{"compound": "barium selenide (BaSe₃)", "space_group": "P-42₁m, #113", "system": "arsenic incorporated on the selenium sublattice, 2c position, (x, y, z) = (0, 0.5, 0.17)", "method": "r2SCAN+rVV10 with HSE06 band edges", "unpaired electrons (charge +1)": 0.00, "unpaired electrons (charge 0)": 1, "unpaired electrons (charge -1)": 0.00}
{"compound": "KTaP₂O₆(P₂O₇)", "space_group": "P2₁2₁2₁, #19", "system": "vacancy on the oxygen sublattice, Wyckoff position 4a (0.1, 0.4, 0.92)", "method": "r2SCAN with HSE06 band edges", "remark": "further charges may be stable", "zero phonon line (electron capture at charge +2) [eV]": 2.74, "relaxation energy (electron capture at charge +2) [eV]": 2.11, "mean phonon energy (electron capture at charge +2) [meV]": 37, "classical barrier to nonradiative capture (electron capture at charge +2) [eV]": 0.05}
{"compound": "inverse spinel Zn₂SnO₄", "space_group": "Imma, #74", "system": "electron trapped by its own lattice distortion", "method": "r2SCAN meta-GGA", "remark": "no self-trapped carrier was found", "trapping energy [eV]": 0.00}
{"compound": "zirconium germanide (ZrGe₂)", "space_group": "Cmcm, #63", "system": "neutral vacancy on the germanium sublattice, 4c site (0, 0.75, 0.25), under Ge-rich conditions", "method": "r2SCAN meta-GGA", "unrelaxed formation energy [eV]": 1.14, "change of net moment [μB]": 0.0}
{"compound": "gallium nitride (GaN)", "system": "vacancy-assisted diffusion of substitutional magnesium on gallium sites, net charge -4", "method": "HSE06 hybrid DFT", "remark": "The guest and the vacancy have formal charges of one sign, so they may repel, and be kept together only by the definition; this method missed its lab check", "migration barrier (within the (0 0 1) plane) [eV]": 2.29}
{"compound": "strontium iridium oxide (Sr₂IrO₅)", "space_group": "Pnma, #62", "system": "(001)-oriented surface, top layer SrO, then 2 O", "method": "r2SCAN meta-GGA", "tensile surface stress averaged over directions [N/m]": 0.7}
{"compound": "ZnₓPb₁₋ₓTe (x = 0.629)", "space_group": "F-43m, #216", "system": "chemically disordered alloy", "method": "r2SCAN+rVV10", "remark": "The cell didn't keep the structure that is given, since its atoms moved up to 1.3 Å from their sites and it was strained by 11%, so its values are those of a distorted form", "formation energy [eV per atom]": -0.39}
{"compound": "monoclinic HfO2", "space_group": "P21/c", "system": "Mg on Hf's site next to Mg on Hf's site", "method": "HSE06 hybrid DFT", "remark": "the host may rearrange around Mg_Hf–Mg_Hf(0)", "binding energy (positive if they attract) (between neutral defects) [eV]": 0.76}
{"compound": "cubic Laves phase SrPd₂(100) surface", "system": "top layer a half-occupied layer of Pd, then Sr", "method": "r2SCAN meta-GGA", "outer atoms move out from slab middle (Pd) [Å]": -0.22}
{"compound": "FeCo3", "space_group": "Fm-3m", "system": "dilute Si solute", "method": "r2SCAN meta-GGA", "remark": "it replaces Co", "heat of solution at saturation [eV]": 0.10, "change of volume [Å³ per solute atom]": -0.8}
{"compound": "Sc₂S₂BrCl", "space_group": "Pmm2, #25", "method": "HSE06 hybrid DFT", "calculated layer band gap [eV]": 3.18}
{"compound": "4H-SiC", "system": "Fᵢ diffusion, singly negative", "method": "CCSD(T) embedded in RPA+", "remark": "The region's orbitals weren't clearly set apart from the rest in both structures, so the two regions may not be alike; this method missed its lab check", "migration barrier (within the (0 0 1) plane) [eV]": 2.68}
{"compound": "rutile GeO₂", "space_group": "P4₂/mnm, #136", "system": "antimony incorporated on the germanium sublattice complexed with hydrogen in an interstitial position", "method": "HSE06 hybrid DFT", "remark": "at or just beyond a band edge in HSE06", "transition level above valence band (+2/0) [eV]": 3.74, "transition level below conduction band (+2/0) [eV]": 0.00}
{"compound": "intermetallic Ti₄AlBi₂(100) surface", "space_group": "I4/mcm, #140", "system": "top layer Ti, then Bi", "method": "r2SCAN meta-GGA", "tensile surface stress averaged over directions [N/m]": 0.6}
{"compound": "gadolinium tungsten oxide (Gd₂WO₆)", "space_group": "P2₁2₁2₁, #19", "experiment": "Gd2WO6 (C2/c): formation enthalpy = -2824 kJ/mol", "method": "r2SCAN meta-GGA", "energy above hull [meV/atom]": 8, "cohesive energy [eV/atom]": 6.91, "density [g/cm³]": 8.15, "formation energy with spin-orbit coupling [eV/atom]": -3.233}
{"compound": "intermetallic La₃Ga(110) surface", "space_group": "Pm-3m, #221", "system": "top layer a half-occupied layer of La, then LaGa", "method": "r2SCAN meta-GGA", "work function [eV]": 2.53}